Relaxed structures from a DFT study of Re on Hf's site at the I2 stacking fault on (0001) in Hf (P63/mmc)

They can include metastable forms and reference structures, such as a clean host or a free molecule. Learned potentials proposed many of the starting structures, and made any amorphous part.

A guest at one site (Hf119Re), relaxed in r2SCAN:
120
Lattice="9.5955 -5.54 0 0 11.08 0 -1.5993 -0.9233 25.3368" pbc="T T T"
Hf 6.4 -3.688 2.495
Hf 1.612 -0.911 2.505
Hf 4.8 -0.919 2.489
Hf 8.008 -0.923 2.471
Hf 0.017 1.852 2.505
Hf 3.224 1.861 2.522
Hf 6.394 1.863 2.496
Hf 1.604 4.617 2.489
Hf 4.81 4.606 2.496
Hf 8.014 4.627 2.493
Hf 0.006 7.387 2.495
Hf 3.205 7.397 2.471
Hf 4.79 -2.756 5.005
Hf 8.004 -2.765 5.004
Hf -0.003 -0.002 5.025
Hf 6.436 -0.014 4.976
Hf 7.993 2.77 5.011
Hf 0.008 5.527 5.005
Hf 6.395 5.537 5.011
Hf 3.206 5.581 4.976
Hf 1.607 8.314 5.004
Hf 3.223 0.062 5.079
Hf 4.755 2.745 5.059
Hf 1.666 2.76 5.079
Hf 6.37 -3.685 7.53
Hf 1.572 -0.928 7.525
Hf 4.827 -0.891 7.525
Hf 8.01 -0.927 7.539
Re 2.719 1.57 7.549
Hf -0.018 1.826 7.525
Hf 6.34 1.782 7.517
Hf 1.642 4.626 7.525
Hf 4.713 4.6 7.517
Hf 7.946 4.588 7.534
Hf -0.006 7.359 7.53
Hf 3.202 7.4 7.539
Hf -0.003 -0.002 10.046
Hf 3.214 0.036 9.974
Hf 1.638 2.766 9.974
Hf 4.777 2.758 10
Hf 8.002 -2.786 10.075
Hf 4.803 -2.747 10.074
Hf 6.438 -0.017 10.086
Hf 7.98 2.747 10.052
Hf 0.022 5.533 10.074
Hf 6.369 5.537 10.052
Hf 3.204 5.584 10.086
Hf 1.589 8.323 10.075
Hf 7.995 -4.624 12.632
Hf 6.407 -1.85 12.65
Hf 3.206 -1.829 12.614
Hf 1.609 0.929 12.585
Hf 4.795 0.927 12.592
Hf 8.011 0.931 12.64
Hf 0.019 3.691 12.614
Hf 3.201 3.689 12.592
Hf 6.378 3.682 12.59
Hf 1.601 6.474 12.65
Hf 4.812 6.472 12.64
Hf -0.007 9.236 12.632
Hf 6.406 -3.693 15.185
Hf 1.6 -0.918 15.162
Hf 4.8 -0.914 15.17
Hf 8.012 -0.923 15.177
Hf 0.005 1.845 15.162
Hf 3.202 1.848 15.154
Hf 6.394 1.849 15.168
Hf 1.608 4.614 15.17
Hf 4.799 4.613 15.168
Hf 7.989 4.613 15.17
Hf 0.004 7.395 15.185
Hf 3.207 7.4 15.177
Hf 8.005 -4.615 17.713
Hf 3.204 -1.842 17.71
Hf 6.403 -1.841 17.714
Hf 1.608 0.928 17.705
Hf 4.802 0.929 17.709
Hf 8.001 0.927 17.715
Hf 0.007 3.696 17.71
Hf 3.206 3.694 17.709
Hf 6.404 3.697 17.707
Hf 1.607 6.466 17.714
Hf 4.803 6.466 17.715
Hf 0.006 9.24 17.713
Hf 6.403 -3.69 20.238
Hf 1.603 -0.918 20.234
Hf 4.804 -0.92 20.234
Hf 8.001 -0.922 20.239
Hf 0.007 1.848 20.234
Hf 3.201 1.848 20.236
Hf 6.401 1.851 20.235
Hf 1.605 4.621 20.234
Hf 4.804 4.618 20.235
Hf 7.999 4.618 20.237
Hf 0.006 7.39 20.238
Hf 3.202 7.39 20.239
Hf 8.005 -4.611 22.77
Hf 3.203 -1.84 22.769
Hf 6.401 -1.845 22.772
Hf 1.605 0.927 22.779
Hf 4.806 0.928 22.769
Hf 8.003 0.93 22.77
Hf 0.008 3.694 22.769
Hf 3.207 3.698 22.769
Hf 6.405 3.698 22.773
Hf 1.603 6.466 22.772
Hf 4.807 6.465 22.77
Hf 0.009 9.238 22.77
Hf 3.21 -3.687 25.291
Hf 6.406 -3.699 25.297
Hf -1.588 -0.917 25.297
Hf 1.603 -0.924 25.303
Hf 4.799 -0.916 25.291
Hf 0.002 1.85 25.303
Hf 6.401 1.847 25.296
Hf 3.205 1.85 25.296
Hf -1.588 4.623 25.291
Hf 1.606 4.614 25.291
Hf 4.8 4.62 25.296
Hf 0 7.398 25.297

A guest at one site (Hf119Re), relaxed in r2SCAN:
120
Lattice="9.5955 -5.54 0 0 11.08 0 -1.5993 -0.9233 25.3368" pbc="T T T"
Hf 4.751 2.743 0.003
Hf 6.398 -3.686 2.476
Hf 1.575 -0.867 2.476
Hf 7.998 -0.938 2.475
Hf 4.777 -0.817 2.475
Hf 0.037 1.797 2.476
Hf 6.388 1.827 2.474
Re 3.515 2.03 2.467
Hf 1.681 4.545 2.475
Hf 4.776 4.618 2.474
Hf 7.98 4.607 2.475
Hf 0.007 7.383 2.476
Hf 3.187 7.396 2.475
Hf 4.75 2.742 4.934
Hf 8.006 -2.778 4.98
Hf 4.787 -2.746 4.968
Hf -0.03 -0.017 5.005
Hf 6.423 -0.017 4.997
Hf 3.166 0.057 4.96
Hf 1.632 2.714 4.96
Hf 7.981 2.759 4.985
Hf 0.016 5.519 4.968
Hf 6.38 5.532 4.985
Hf 3.196 5.571 4.997
Hf 1.597 8.322 4.98
Hf 6.393 -3.69 7.507
Hf 1.601 -0.925 7.52
Hf 4.786 -0.918 7.507
Hf 7.998 -0.922 7.52
Hf -0.001 1.849 7.52
Hf 3.18 1.836 7.486
Hf 6.393 1.846 7.518
Hf 1.598 4.603 7.507
Hf 4.796 4.613 7.518
Hf 7.991 4.614 7.527
Hf 0.001 7.381 7.507
Hf 3.2 7.387 7.52
Hf 4.796 -2.769 10.06
Hf 7.991 -2.773 10.065
Hf -0.003 -0.002 10.067
Hf 3.195 -0.007 10.069
Hf 6.394 -0.003 10.065
Hf 1.591 2.77 10.069
Hf 4.799 2.771 10.061
Hf 7.994 2.767 10.062
Hf 0 5.538 10.06
Hf 3.194 5.539 10.065
Hf 6.393 5.539 10.062
Hf 1.594 8.307 10.065
Hf 7.996 -4.617 12.635
Hf 3.196 -1.846 12.635
Hf 6.394 -1.848 12.633
Hf 1.598 0.922 12.634
Hf 4.797 0.923 12.632
Hf 7.994 0.922 12.634
Hf -0.001 3.691 12.635
Hf 3.198 3.693 12.632
Hf 6.393 3.691 12.631
Hf 1.597 6.461 12.633
Hf 4.795 6.463 12.634
Hf 0 9.233 12.635
Hf 6.394 -3.694 15.184
Hf 1.596 -0.924 15.183
Hf 4.796 -0.926 15.182
Hf 7.991 -0.926 15.183
Hf -0.002 1.845 15.183
Hf 3.195 1.845 15.179
Hf 6.394 1.846 15.183
Hf 1.596 4.616 15.182
Hf 4.796 4.615 15.183
Hf 7.992 4.614 15.182
Hf -0.002 7.384 15.184
Hf 3.194 7.383 15.183
Hf 7.994 -4.618 17.72
Hf 3.198 -1.849 17.722
Hf 6.397 -1.847 17.724
Hf 1.599 0.923 17.731
Hf 4.795 0.923 17.722
Hf 7.995 0.921 17.725
Hf -0.002 3.694 17.722
Hf 3.197 3.691 17.722
Hf 6.397 3.693 17.724
Hf 1.599 6.463 17.724
Hf 4.795 6.463 17.725
Hf -0.002 9.232 17.72
Hf 6.393 -3.699 20.246
Hf 1.598 -0.929 20.241
Hf 4.792 -0.924 20.243
Hf 8 -0.925 20.25
Hf -0.006 1.849 20.241
Hf 3.199 1.847 20.246
Hf 6.394 1.84 20.247
Hf 1.596 4.612 20.243
Hf 4.79 4.618 20.247
Hf 7.997 4.617 20.241
Hf -0.007 7.386 20.246
Hf 3.199 7.391 20.25
Hf 7.996 -4.614 22.774
Hf 3.188 -1.841 22.788
Hf 6.401 -1.845 22.771
Hf 1.584 0.915 22.801
Hf 4.794 0.925 22.775
Hf 7.999 0.918 22.79
Hf 0 3.681 22.788
Hf 3.198 3.689 22.775
Hf 6.394 3.692 22.763
Hf 1.602 6.466 22.771
Hf 4.795 6.468 22.79
Hf 0.002 9.232 22.774
Hf 3.189 -3.668 25.312
Hf 6.41 -3.7 25.299
Hf 1.565 -0.862 25.318
Hf 4.826 -0.939 25.28
Hf 0.036 1.787 25.318
Hf 6.382 1.837 25.293
Hf -1.582 4.596 25.312
Hf 1.6 4.649 25.28
Hf 4.782 4.609 25.293
Hf 7.967 4.6 25.272
Hf 0.001 7.401 25.299

A guest at one site (Hf119Re), relaxed in r2SCAN:
120
Lattice="9.5955 -5.54 0 0 11.08 0 -1.5993 -0.9233 25.3368" pbc="T T T"
Hf 1.565 -0.864 2.443
Hf 8.005 -0.949 2.445
Hf 0.034 1.787 2.443
Hf 8.043 4.644 2.419
Hf 3.181 7.407 2.445
Hf 6.37 -3.678 2.478
Hf 4.785 -0.917 2.461
Hf 3.227 1.863 2.486
Hf 6.412 1.855 2.467
Hf 1.599 4.603 2.461
Hf 4.812 4.626 2.467
Hf 0 7.355 2.478
Hf 4.793 -2.772 4.986
Hf 8.006 -2.774 4.969
Hf 0.014 0.008 4.955
Hf 3.199 -0.001 4.984
Hf 6.401 -0.005 4.969
Hf 1.598 2.771 4.984
Hf 4.801 2.772 4.995
Hf 7.998 2.775 4.982
Hf -0.004 5.537 4.986
Hf 3.196 5.546 4.969
Hf 6.402 5.539 4.982
Hf 1.6 8.321 4.969
Hf 6.404 -3.693 7.522
Hf 1.607 -0.927 7.524
Hf 4.802 -0.917 7.52
Hf 7.995 -0.928 7.517
Hf 3.197 1.846 7.525
Hf 6.405 1.846 7.518
Hf 0.001 1.855 7.524
Hf 1.606 4.617 7.52
Hf 4.801 4.624 7.518
Hf 7.993 4.615 7.521
Hf 0.004 7.392 7.522
Hf 3.194 7.388 7.517
Hf 4.8 -2.769 10.066
Hf 7.997 -2.769 10.069
Hf 0.001 0.001 10.056
Hf 3.2 0.001 10.071
Hf 6.399 0 10.067
Hf 1.601 2.771 10.071
Hf 4.799 2.771 10.068
Hf 7.999 2.773 10.069
Hf 0.002 5.541 10.066
Hf 3.2 5.541 10.067
Hf 6.4 5.541 10.069
Hf 1.601 8.31 10.069
Hf 8 -4.617 12.638
Hf 3.203 -1.846 12.641
Hf 6.4 -1.844 12.639
Hf 1.603 0.925 12.638
Hf 4.801 0.925 12.64
Hf 8 0.924 12.638
Hf 0.003 3.697 12.641
Hf 3.202 3.695 12.64
Hf 6.4 3.695 12.636
Hf 1.603 6.464 12.639
Hf 4.8 6.466 12.638
Hf 0.002 9.237 12.638
Hf 6.398 -3.692 15.186
Hf 1.601 -0.922 15.185
Hf 4.801 -0.922 15.19
Hf 7.997 -0.922 15.189
Hf 0.002 1.848 15.185
Hf 3.2 1.847 15.188
Hf 6.4 1.849 15.186
Hf 1.602 4.619 15.19
Hf 4.802 4.618 15.186
Hf 7.998 4.618 15.194
Hf 0.001 7.387 15.186
Hf 3.2 7.386 15.189
Hf 7.998 -4.611 17.723
Hf 6.397 -1.85 17.731
Hf 3.204 -1.841 17.728
Hf 1.6 0.924 17.721
Hf 4.806 0.923 17.729
Hf 8 0.928 17.725
Hf 0.007 3.696 17.728
Hf 3.202 3.701 17.729
Hf 6.397 3.694 17.728
Hf 1.596 6.466 17.731
Hf 4.804 6.464 17.725
Hf 0.006 9.232 17.723
Hf 1.6 -0.924 20.244
Hf 7.993 -0.926 20.244
Hf 0 1.848 20.244
Hf 3.202 1.849 20.236
Hf 6.4 1.853 20.247
Hf 4.804 4.616 20.247
Hf 3.195 7.385 20.244
Hf 6.408 -3.698 20.259
Hf 4.803 -0.927 20.262
Hf 1.599 4.623 20.262
Hf 8.011 4.625 20.274
Hf 0.001 7.398 20.259
Hf 8.033 -4.677 22.794
Hf 6.406 -1.872 22.794
Hf 3.187 -1.839 22.778
Hf 1.63 0.941 22.752
Hf 4.814 0.932 22.774
Hf 7.996 0.891 22.76
Hf 0 3.679 22.778
Hf 3.214 3.703 22.774
Hf 6.448 3.723 22.821
Hf 1.582 6.484 22.794
Hf 4.77 6.479 22.76
Hf -0.034 9.295 22.794
Hf 6.422 -3.805 25.283
Hf 3.2 -3.678 25.284
Hf 1.561 -0.875 25.283
Hf 4.795 -0.93 25.284
Hf 0.023 1.789 25.283
Hf 6.415 1.844 25.285
Hf 3.214 1.855 25.284
Re 7.676 4.432 25.288
Hf -1.586 4.61 25.284
Hf 1.592 4.618 25.284
Hf 4.805 4.633 25.285
Hf -0.084 7.464 25.283

A guest at one site (Hf119Re), relaxed in r2SCAN:
120
Lattice="9.5955 -5.54 0 0 11.08 0 -1.5993 -0.9233 25.3368" pbc="T T T"
Hf 1.539 -0.913 2.393
Hf -0.021 1.789 2.393
Hf 3.202 1.849 2.448
Hf 6.412 1.852 2.449
Hf 4.81 4.627 2.449
Hf 8.039 4.642 2.429
Hf 6.367 -3.68 2.49
Hf 4.794 -0.922 2.468
Hf 8.007 -0.941 2.473
Hf 1.599 4.612 2.468
Hf -0.004 7.354 2.49
Hf 3.188 7.405 2.473
Hf -0.018 -0.01 4.942
Hf 4.794 -2.767 4.998
Hf 7.999 -2.775 4.982
Hf 3.185 -0.006 4.964
Hf 6.396 0 4.974
Hf 1.587 2.761 4.964
Hf 4.788 2.764 4.97
Hf 7.989 2.778 4.976
Hf 0.001 5.535 4.998
Hf 3.198 5.539 4.974
Hf 6.4 5.529 4.976
Hf 1.596 8.315 4.982
Hf 6.399 -3.696 7.524
Hf 1.603 -0.925 7.514
Hf 4.793 -0.916 7.518
Hf 7.99 -0.927 7.521
Hf 3.192 1.843 7.513
Hf 6.399 1.846 7.516
Hf 0.001 1.85 7.514
Hf 1.603 4.609 7.518
Hf 4.798 4.619 7.516
Hf 7.994 4.615 7.519
Hf -0.001 7.39 7.524
Hf 3.193 7.383 7.521
Hf 4.795 -2.771 10.068
Hf 7.995 -2.772 10.069
Hf -0.004 -0.002 10.055
Hf 3.194 -0.002 10.067
Hf 6.394 -0.001 10.068
Hf 1.595 2.767 10.067
Hf 4.794 2.768 10.063
Hf 7.991 2.767 10.069
Hf -0.003 5.538 10.068
Hf 3.196 5.538 10.068
Hf 6.392 5.537 10.069
Hf 1.596 8.31 10.069
Hf 7.995 -4.621 12.638
Hf 3.197 -1.849 12.64
Hf 6.394 -1.847 12.64
Hf 1.597 0.922 12.639
Hf 4.795 0.923 12.639
Hf 7.994 0.921 12.637
Hf -0.002 3.693 12.64
Hf 3.196 3.691 12.639
Hf 6.394 3.691 12.641
Hf 1.598 6.461 12.64
Hf 4.794 6.463 12.637
Hf -0.004 9.234 12.638
Hf 6.395 -3.698 15.188
Hf 1.593 -0.926 15.19
Hf 4.792 -0.924 15.19
Hf 7.994 -0.924 15.188
Hf -0.005 1.842 15.19
Hf 3.193 1.844 15.191
Hf 6.392 1.842 15.187
Hf 1.596 4.612 15.19
Hf 4.791 4.615 15.187
Hf 7.993 4.615 15.197
Hf -0.005 7.388 15.188
Hf 3.197 7.385 15.188
Hf 7.996 -4.616 17.736
Hf 3.193 -1.841 17.731
Hf 6.39 -1.85 17.726
Hf 1.594 0.92 17.734
Hf 4.798 0.923 17.732
Hf 7.994 0.926 17.724
Hf 0.002 3.686 17.731
Hf 3.198 3.694 17.732
Hf 6.395 3.692 17.728
Hf 1.593 6.459 17.726
Hf 4.799 6.46 17.724
Hf 0 9.233 17.736
Hf 6.399 -3.698 20.248
Hf 7.997 -0.928 20.233
Hf -0.003 7.391 20.248
Hf 3.195 7.39 20.233
Hf 1.586 -0.929 20.265
Hf 4.797 -0.923 20.257
Hf -0.012 1.838 20.265
Hf 3.189 1.841 20.26
Hf 6.39 1.855 20.253
Hf 1.599 4.616 20.257
Hf 4.802 4.606 20.253
Hf 7.975 4.605 20.287
Hf 7.993 0.89 22.748
Hf 4.767 6.477 22.748
Hf 7.973 -4.676 22.847
Hf 6.407 -1.866 22.768
Hf 3.194 -1.845 22.773
Hf 1.601 0.924 22.792
Hf 4.813 0.929 22.791
Hf -0.001 3.688 22.773
Hf 3.211 3.704 22.791
Hf 6.439 3.718 22.811
Hf 1.588 6.482 22.768
Hf -0.063 9.243 22.847
Hf 6.376 -3.718 25.284
Hf 1.63 -0.898 25.285
Hf 4.828 -0.935 25.285
Hf 7.99 -0.93 25.284
Re -1.11 -0.641 25.285
Hf 0.037 1.86 25.285
Hf 3.235 1.868 25.284
Hf 6.493 1.899 25.284
Hf 1.604 4.649 25.285
Hf 4.891 4.674 25.284
Hf -0.032 7.38 25.284
Hf 3.19 7.385 25.284

A guest at one site (Hf119Re), relaxed in r2SCAN:
120
Lattice="9.5955 -5.54 0 0 11.08 0 -1.5993 -0.9233 25.3368" pbc="T T T"
Hf 3.222 0.061 0.032
Hf 1.663 2.76 0.032
Hf 6.367 -3.681 2.476
Hf 1.562 -0.936 2.474
Hf 4.822 -0.899 2.476
Hf 8.007 -0.922 2.475
Re 2.711 1.565 2.48
Hf -0.03 1.821 2.474
Hf 6.306 1.789 2.474
Hf 1.632 4.626 2.476
Hf 4.703 4.567 2.474
Hf 7.959 4.595 2.475
Hf -0.005 7.355 2.476
Hf 3.204 7.396 2.475
Hf 3.218 0.055 4.91
Hf 4.756 2.746 4.946
Hf 1.657 2.76 4.91
Hf 4.788 -2.752 4.992
Hf 8.001 -2.772 4.987
Hf -0.003 -0.001 4.966
Hf 6.428 -0.013 5.008
Hf 7.984 2.76 4.968
Hf 0.011 5.523 4.992
Hf 6.381 5.535 4.968
Hf 3.203 5.573 5.008
Hf 1.599 8.315 4.987
Hf 6.397 -3.695 7.511
Hf 1.609 -0.915 7.501
Hf 4.796 -0.919 7.518
Hf 8 -0.927 7.531
Hf 0.011 1.851 7.501
Hf 3.218 1.858 7.476
Hf 6.391 1.857 7.512
Hf 1.601 4.613 7.518
Hf 4.804 4.607 7.512
Hf 8.005 4.622 7.504
Hf -0.002 7.387 7.511
Hf 3.197 7.392 7.531
Hf 4.802 -2.771 10.065
Hf 8 -2.771 10.062
Hf 0.002 0.001 10.057
Hf 3.199 -0.002 10.056
Hf 6.401 0.002 10.067
Hf 1.598 2.772 10.056
Hf 4.8 2.772 10.064
Hf 7.997 2.77 10.061
Hf 0.001 5.545 10.065
Hf 3.202 5.543 10.067
Hf 6.397 5.541 10.061
Hf 1.6 8.315 10.062
Hf 8 -4.616 12.632
Hf 3.202 -1.842 12.632
Hf 6.4 -1.845 12.634
Hf 1.602 0.925 12.627
Hf 4.8 0.924 12.633
Hf 7.999 0.928 12.635
Hf 0.005 3.694 12.632
Hf 3.2 3.695 12.633
Hf 6.398 3.694 12.633
Hf 1.603 6.466 12.634
Hf 4.802 6.464 12.635
Hf 0.002 9.236 12.632
Hf 6.4 -3.692 15.184
Hf 1.6 -0.92 15.181
Hf 4.801 -0.924 15.182
Hf 7.997 -0.922 15.184
Hf 0.003 1.847 15.181
Hf 3.198 1.846 15.182
Hf 6.398 1.849 15.183
Hf 1.6 4.62 15.182
Hf 4.8 4.617 15.183
Hf 7.996 4.617 15.183
Hf 0.003 7.389 15.184
Hf 3.2 7.387 15.184
Hf 8.001 -4.614 17.725
Hf 3.2 -1.843 17.723
Hf 6.4 -1.846 17.724
Hf 1.602 0.925 17.733
Hf 4.803 0.927 17.722
Hf 8 0.927 17.724
Hf 0.004 3.693 17.723
Hf 3.204 3.697 17.722
Hf 6.402 3.697 17.728
Hf 1.601 6.466 17.724
Hf 4.803 6.465 17.724
Hf 0.004 9.237 17.725
Hf 6.403 -3.699 20.249
Hf 4.797 -0.92 20.242
Hf 8.003 -0.919 20.245
Hf 3.201 1.848 20.245
Hf 6.398 1.846 20.25
Hf 1.602 4.614 20.242
Hf 4.798 4.618 20.25
Hf -0.002 7.395 20.249
Hf 3.206 7.39 20.245
Hf 1.6 -0.924 20.253
Hf -0.001 1.848 20.253
Hf 8.002 4.62 20.253
Hf 8.011 -4.61 22.794
Hf 3.196 -1.841 22.777
Hf 6.401 -1.849 22.761
Hf 1.619 0.935 22.815
Hf 4.795 0.935 22.782
Hf 7.997 0.925 22.785
Hf 0.004 3.688 22.777
Hf 3.207 3.685 22.782
Hf 6.408 3.7 22.788
Hf 1.599 6.469 22.761
Hf 4.8 6.464 22.785
Hf 0.014 9.243 22.794
Hf 3.189 -3.674 25.288
Hf 6.403 -3.695 25.292
Hf 4.829 -0.935 25.268
Hf 3.158 1.823 25.329
Hf 6.386 1.837 25.309
Hf -1.587 4.599 25.288
Hf 4.783 4.612 25.309
Hf 7.994 4.616 25.311
Hf 1.604 4.65 25.268
Hf 0.002 7.393 25.292

A guest at one site (Hf119Re), relaxed in r2SCAN:
120
Lattice="9.5955 -5.54 0 0 11.08 0 -1.5993 -0.9233 25.3368" pbc="T T T"
Hf 6.396 -3.688 2.5
Hf 1.603 -0.925 2.485
Hf 4.789 -0.915 2.5
Hf 8.002 -0.921 2.479
Hf 3.183 1.838 2.501
Hf 6.398 1.847 2.485
Hf 0 1.851 2.485
Hf 1.602 4.606 2.5
Hf 4.798 4.617 2.485
Hf 7.993 4.615 2.469
Hf 0.004 7.384 2.5
Hf 3.203 7.391 2.479
Hf 8.007 -2.769 5.006
Hf 4.785 -2.748 5.022
Hf -0.032 -0.018 4.976
Hf 6.429 -0.017 4.99
Hf 3.166 0.064 5.029
Hf 1.638 2.71 5.029
Hf 4.75 2.743 5.042
Hf 7.986 2.768 5.006
Hf 0.012 5.519 5.022
Hf 6.39 5.533 5.006
Hf 3.2 5.577 4.99
Hf 1.606 8.319 5.006
Hf 6.402 -3.682 7.528
Hf 1.574 -0.871 7.521
Hf 8 -0.94 7.538
Hf 4.773 -0.803 7.52
Hf 0.032 1.799 7.521
Hf 6.382 1.83 7.52
Re 3.518 2.031 7.525
Hf 1.691 4.535 7.52
Hf 4.775 4.612 7.52
Hf 7.99 4.613 7.533
Hf 0.012 7.386 7.528
Hf 3.185 7.399 7.538
Hf 4.798 -2.725 10.046
Hf 3.171 0.023 10.029
Hf 1.606 2.735 10.029
Hf 4.773 2.756 9.98
Hf 0.039 5.518 10.046
Hf 8.009 -2.787 10.065
Hf -0.022 -0.012 10.083
Hf 6.434 -0.019 10.078
Hf 7.977 2.752 10.07
Hf 6.372 5.533 10.07
Hf 3.201 5.581 10.078
Hf 1.59 8.33 10.065
Hf 7.991 -4.615 12.64
Hf 6.402 -1.851 12.641
Hf 3.195 -1.827 12.6
Hf 1.604 0.926 12.62
Hf 4.794 0.927 12.586
Hf 8.005 0.918 12.634
Hf 0.015 3.681 12.6
Hf 3.199 3.688 12.586
Hf 6.389 3.689 12.628
Hf 1.597 6.47 12.641
Hf 4.797 6.474 12.634
Hf -0.002 9.228 12.64
Hf 6.395 -3.698 15.184
Hf 1.601 -0.925 15.174
Hf 4.792 -0.917 15.167
Hf 8.007 -0.926 15.175
Hf -0.001 1.85 15.174
Hf 6.397 1.838 15.165
Hf 3.205 1.851 15.16
Hf 1.602 4.609 15.167
Hf 4.79 4.621 15.165
Hf 7.993 4.615 15.178
Hf -0.005 7.387 15.184
Hf 3.201 7.398 15.175
Hf 7.998 -4.616 17.716
Hf 3.2 -1.846 17.71
Hf 6.396 -1.844 17.709
Hf 1.601 0.925 17.708
Hf 4.798 0.924 17.708
Hf 7.995 0.924 17.715
Hf 0.002 3.694 17.71
Hf 3.199 3.694 17.708
Hf 6.395 3.692 17.707
Hf 1.601 6.462 17.709
Hf 4.798 6.462 17.715
Hf 0.001 9.234 17.716
Hf 6.395 -3.691 20.237
Hf 1.599 -0.92 20.234
Hf 4.799 -0.924 20.234
Hf 7.993 -0.926 20.235
Hf 0.002 1.845 20.234
Hf 3.196 1.845 20.23
Hf 6.396 1.848 20.235
Hf 1.599 4.619 20.234
Hf 4.798 4.615 20.235
Hf 7.992 4.614 20.234
Hf 0.001 7.384 20.237
Hf 3.195 7.386 20.235
Hf 7.996 -4.616 22.765
Hf 3.2 -1.847 22.766
Hf 6.399 -1.845 22.771
Hf 1.601 0.924 22.776
Hf 4.796 0.925 22.766
Hf 7.996 0.922 22.769
Hf 0 3.695 22.766
Hf 3.199 3.691 22.766
Hf 6.399 3.695 22.769
Hf 1.601 6.464 22.771
Hf 4.796 6.464 22.769
Hf 0.001 9.234 22.765
Hf 3.202 -3.687 25.296
Hf 6.394 -3.699 25.29
Hf -1.595 -0.92 25.287
Hf 1.6 -0.93 25.288
Hf 4.792 -0.921 25.289
Hf 3.203 1.85 25.294
Hf 6.396 1.839 25.292
Hf -0.005 1.851 25.288
Hf -1.592 4.617 25.296
Hf 1.598 4.611 25.289
Hf 4.791 4.62 25.292
Hf -0.007 7.387 25.29

A guest at one site (Hf119Re), relaxed in r2SCAN:
120
Lattice="9.5955 -5.54 0 0 11.08 0 -1.5993 -0.9233 25.3368" pbc="T T T"
Hf 6.406 -3.696 2.486
Hf 1.607 -0.925 2.488
Hf 4.797 -0.912 2.493
Hf 7.991 -0.928 2.493
Hf 3.192 1.844 2.486
Hf 6.407 1.845 2.492
Hf 0.002 1.855 2.488
Hf 1.608 4.612 2.493
Hf 4.801 4.628 2.492
Hf 7.992 4.615 2.487
Hf 0.002 7.397 2.486
Hf 3.191 7.385 2.493
Hf 4.799 -2.771 4.997
Hf 8.004 -2.773 5.021
Hf 0 0.001 5.029
Hf 3.191 -0.004 5.021
Hf 6.396 0 5.024
Hf 1.591 2.767 5.021
Hf 4.795 2.769 4.996
Hf 7.995 2.779 5.019
Hf -0.001 5.542 4.997
Hf 3.198 5.54 5.024
Hf 6.403 5.536 5.019
Hf 1.6 8.319 5.021
Hf 6.36 -3.671 7.532
Hf 3.237 1.87 7.531
Hf 0 7.345 7.532
Hf 1.528 -0.88 7.6
Hf 4.783 -0.937 7.555
Hf 8.017 -0.927 7.554
Hf 0.001 1.764 7.6
Hf 6.393 1.868 7.553
Hf 1.579 4.612 7.555
Hf 4.814 4.603 7.553
Hf 8.069 4.659 7.596
Hf 3.205 7.407 7.554
Re -0.008 -0.004 10.033
Hf 4.808 -2.776 10.098
Hf 8.012 -2.787 10.061
Hf 3.166 -0.005 10.063
Hf 6.396 0.002 10.075
Hf 1.578 2.745 10.063
Hf 4.786 2.764 10.096
Hf 8.006 2.798 10.059
Hf 3.199 5.539 10.075
Hf 6.425 5.535 10.059
Hf -0.001 5.553 10.098
Hf 1.592 8.333 10.061
Hf 8.039 -4.636 12.532
Hf 1.566 0.905 12.543
Hf 0.004 9.281 12.532
Hf 6.437 -1.855 12.628
Hf 4.771 0.899 12.628
Hf 7.991 0.964 12.627
Hf 3.163 3.683 12.628
Hf 4.83 6.44 12.627
Hf 1.611 6.503 12.628
Hf 3.24 -1.868 12.658
Hf 0.002 3.741 12.658
Hf 6.36 3.672 12.654
Hf 6.423 -3.707 15.148
Hf 1.592 -0.918 15.13
Hf 0 1.839 15.13
Hf 3.173 1.833 15.149
Hf 8.004 4.622 15.128
Hf 0.001 7.417 15.148
Hf 4.807 -0.929 15.184
Hf 7.999 -0.911 15.184
Hf 6.387 1.844 15.183
Hf 1.598 4.628 15.184
Hf 4.79 4.61 15.183
Hf 3.21 7.384 15.184
Hf 8.002 -4.616 17.695
Hf 3.194 -1.84 17.713
Hf 6.398 -1.848 17.708
Hf 1.596 0.922 17.697
Hf 4.799 0.927 17.709
Hf 8.002 0.927 17.707
Hf 0.003 3.687 17.713
Hf 3.201 3.693 17.709
Hf 6.405 3.699 17.712
Hf 1.598 6.466 17.708
Hf 4.803 6.467 17.707
Hf 0.002 9.239 17.695
Hf 6.399 -3.694 20.229
Hf 1.599 -0.922 20.227
Hf 4.798 -0.923 20.234
Hf 7.997 -0.923 20.231
Hf 0.001 1.846 20.227
Hf 3.196 1.846 20.226
Hf 6.396 1.848 20.233
Hf 1.599 4.618 20.234
Hf 4.798 4.616 20.233
Hf 7.998 4.618 20.225
Hf 0 7.39 20.229
Hf 3.198 7.388 20.231
Hf 7.998 -4.618 22.764
Hf 3.199 -1.847 22.768
Hf 6.401 -1.844 22.767
Hf 1.603 0.926 22.764
Hf 4.797 0.926 22.767
Hf 7.999 0.922 22.765
Hf -0.001 3.695 22.768
Hf 3.2 3.692 22.767
Hf 6.403 3.697 22.766
Hf 1.603 6.467 22.767
Hf 4.797 6.467 22.765
Hf -0.001 9.236 22.764
Hf 7.997 -6.462 25.301
Hf 6.398 -3.693 25.289
Hf 1.599 -0.922 25.289
Hf 4.798 -0.923 25.292
Hf 7.996 -0.923 25.295
Hf 0 1.847 25.289
Hf 3.198 1.847 25.294
Hf 6.397 1.848 25.289
Hf 1.599 4.618 25.292
Hf 4.799 4.617 25.289
Hf 0 7.388 25.289
Hf 3.198 7.387 25.295
